According to DFT (LDA), ScNi (space group Pm3̄m) has an average DOS within approximately ±0.2 eV of the Fermi level of 0.645 states/eV per atom and a ⟨vF⟩ of 5.954 10⁵ m/s.

At the DFT-r2SCAN level, Nb₃Cu (space group Cmmm) (in the unit cell of Nb₃Pd) shows an average DOS within approximately ±0.2 eV of the Fermi level of 0.833 states/eV per atom, a ⟨vF⟩ of 4.288 10⁵ m/s, a direction-averaged Drude plasma frequency of 5.747 eV and a ⟨ρλ⟩ (orientational average) of 8.397 10⁻¹⁶ Ω m².

According to HISS, MnAl₃ (space group Pm3̄m) (at a pressure of 12 GPa) has an average DOS within approximately ±0.2 eV of the Fermi level of 0.284 states/eV per atom, an electron spin polarization in an energy window around EF of 5.71 % and a highest spin moment of any atom of 4.055 μ_B.

At the DFT-HSE06 level, BaYB₂O₆ (space group R3̄) (remark: doubtful: the average over energy may be far from the value at the Fermi level itself, and can even change the other way) shows an average DOS within approximately ±0.2 eV of the Fermi level of 0.719 states/eV per atom.

According to DFT-HSE06, ordered Ti₀.₇₅Zr₀.₂₅ (space group P6̄m2) (in the unit cell of Sc₃Zr) has an average DOS within approximately ±0.2 eV of the Fermi level of 0.795 states/eV per atom and a ⟨vF⟩ of 3.171 10⁵ m/s.

At the DFT-r2SCAN level, SrHgSn (space group P63mc) (+2% uniaxial strain along [0001], other dimensions held) shows an average DOS within approximately ±0.2 eV of the Fermi level of 0.149 states/eV per atom, a strain energy of 0.918 meV per atom and an applied uniaxial stress (σ > 0 for tension) of 0.484 GPa.

At the DFT-r2SCAN level, RuWO₅ (space group Amm2) shows an average DOS within approximately ±0.2 eV of the Fermi level of 0.234 states/eV per atom.

According to MN15-L, LaIrAs (space group I4₁md) (+2% (100) biaxial strain, out-of-plane dimension fixed) has an average DOS within approximately ±0.2 eV of the Fermi level of 0.517 states/eV per atom.

At the DFT (LDA) level, Nb₂CuCS₂ (space group P3m1) shows an average DOS within approximately ±0.2 eV of the Fermi level of 0.279 states/eV per atom.

According to DFT-r2SCAN, HfIn₂Ga (space group I4̄m2) (in the unit cell of HfIn₂Al) has an average DOS within approximately ±0.2 eV of the Fermi level of 0.307 states/eV per atom and a ⟨vF⟩ of 7.412 10⁵ m/s.

At the r2SCAN+SOC level, ordered NdNiGe₀.₅Si₀.₅ (space group P6̄m2) shows an average DOS within approximately ±0.2 eV of the Fermi level of 0.862 states/eV per atom, a highest spin moment of any atom of 2.779 μ_B and a largest absolute orbital contribution to an atom's magnetic moment of 0.603 μ_B.

At the DFT-r2SCAN level, MoNbCN (space group P21/m) (on the lattice of TiNbCN) shows an average DOS within approximately ±0.2 eV of the Fermi level of 0.392 states/eV per atom.

At the DFT (LDA) level, zirconium monotelluride (space group Fm3̄m) shows an average DOS within approximately ±0.2 eV of the Fermi level of 0.979 states/eV per atom, a ⟨vF⟩ of 5.895 10⁵ m/s and an energy per atom referenced to the P6̄m2 structure of 432.5 meV per atom.

According to DFT-PBEsol, In₄N₂PAs (space group Pm) (shear strain of +4.5% between the [010] and [001] directions) has an average DOS within approximately ±0.2 eV of the Fermi level of 0.153 states/eV per atom, a strain energy of 3.968 meV per atom and a shear stress σs of 1.266 GPa.

According to r2SCAN+rVV10, TaAlPt₄ (space group F4̄3m) has an average DOS within approximately ±0.2 eV of the Fermi level of 0.519 states/eV per atom.

According to optB88-vdW, HfZr₄Zn (space group P4/mmm) has an average DOS within approximately ±0.2 eV of the Fermi level of 1.330 states/eV per atom.

At the DFT-PBEsol level, Sc₃ZrCu₂ (space group P4/mmm) ((001) biaxial strain, ε = +2.4%) shows an average DOS within approximately ±0.2 eV of the Fermi level of 0.896 states/eV per atom and an average in-plane normal stress (+ tensile, − compressive) of 3.238 GPa.

According to DFT-r2SCAN, WPd₄ (space group I4/m) (in the unit cell of WNi₄) has an average DOS within approximately ±0.2 eV of the Fermi level of 0.551 states/eV per atom, a direction-averaged Drude plasma frequency of 5.049 eV, a basal-plane Drude plasma energy ħω_p of 4.912 eV, an ωp ∥ c of 5.311 eV, a ⟨ρλ⟩ (orientational average) of 9.501 10⁻¹⁶ Ω m² and a ρ0λ within the basal plane of 10.04 10⁻¹⁶ Ω m².

According to DFT (LDA), CoNiAgIr (space group Pmm2) (under uniaxial strain of +1% in the [010] direction) has an average DOS within approximately ±0.2 eV of the Fermi level of 1.460 states/eV per atom, a ⟨vF⟩ of 1.970 10⁵ m/s, an electron spin polarization in an energy window around EF of -41.25 % and a highest spin moment of any atom of 1.583 μ_B.

At the PBEsol+SOC level, Ti4SeS (space group P-6m2) (on the lattice of Hf4SeS) (remark: doubtful: the average over energy may be far from the value at the Fermi level itself, and can even change the other way) shows an average DOS within approximately ±0.2 eV of the Fermi level of 0.957 states/eV per atom.

At the LAK level, YCuAl₅ (space group P4/mmm) shows an average DOS within approximately ±0.2 eV of the Fermi level of 0.269 states/eV per atom.

At the MS0 level, HfTi3N4 (space group Pmm2) shows an average DOS within approximately ±0.2 eV of the Fermi level of 0.330 states/eV per atom.

At the SOGGA level, CaZrIr2 (space group P4/mmm) (remark: doubtful) shows an average DOS within approximately ±0.2 eV of the Fermi level of 0.374 states/eV per atom and a ⟨vF⟩ of 5.454 10⁵ m/s.

According to DFT (LDA), In₂SnSTe₂ (space group P3m1) has an average DOS within approximately ±0.2 eV of the Fermi level of 0.509 states/eV per atom.